Calculated properties

Crystal	System	Theory	Remark	Result
non-crystalline In–Ga–Zn oxide with [In]:[Ga]:[Zn] = 1:1:2	O atom (neighbours Zn at 1.95 Å (which has 4 O), Zn at 1.99 Å (5 O), Zn at 2.06 Å (5 O), In at 2.16 Å (6 O)), defect-free, quenched sample 6	HSE06 ΔSCF on r2SCAN geometries	not checked against measurements; a learned potential made the glass	O 1s BE shift vs. mean O BE of the defect-free film -0.46 eV
a-Al$_{2}$O$_{3}$ with OH coverage of 7.2 nm⁻²	O atom (bonded to H and C; donating an H bond to O) of intact adsorbed HCOOH, coverage 0.90 per nm²	r2SCAN ΔSCF on r2SCAN+rVV10 geometries	not checked against measurements; one small patch, and a learned potential made the glass; the surface is metastable, as it has a lower form; at best metastable, as a reacted form is lower; less sure, as electrons probably drifted into a level that the hole pulls down	O 1s CLS vs. gaseous HCOOH (O site bonded to H and C) -1.13 eV; final-state (screening) part of the O 1s shift (relative to O bonded to H and C in gaseous HCOOH) -1.44 eV
amorphous HfO2 on amorphous Al2O3	O atom (bonded to 3 Hf at 2.06 to 2.22 Å; 1.7 Å from the defect's centre; 2.6 Å into the amorphous HfO2 from the interface) at an O vacancy (charge +2; 4.1 Å into the amorphous HfO2 from the interface) in a stack	HSE06 ΔSCF	atoms' shifts narrowly missed their lab check; one small model of the interface	O 1s CLS vs. mean BE inside defect-free a-HfO$_{2}$ 0.92 eV
amorphous SiO2 on amorphous InGaZnO4	O atom (bonded to 1 H at 0.97 Å, 2 Zn at 2.05 to 2.15 Å and 1 In at 2.30 Å; bonded to the added H; 5.2 Å into the amorphous InGaZnO4 from the interface) at interstitial H (charge +1; 6.0 Å into the amorphous InGaZnO4 from the interface) in a stack	HSE06 ΔSCF	atoms' shifts narrowly missed their lab check; one small model of the interface	O 1s chemical shift relative to the same atom in the absence of the defect 2.23 eV